First-principles data

amorphous InGaZnO4 (cooled at 3 K/ps), O atom (bonded to 2 In and 2 Zn; 3.53 Å from the defect) at an O vacancy holding one H (charge +1; as H on metal; the missing O was bonded to 3 In; nearest metals In at 1.9 Å, In at 2.2 Å, In at 2.3 Å, Ga at 2.9 Å and Ga at 3.5 Å) / r²SCAN (remark: such values missed their lab check; a learned potential made the glass; the sign means little, as η is near 1) / ¹⁷O quadrupole coupling constant (C_Q): 1.09 MHz / quadrupole asymmetry parameter η: 0.96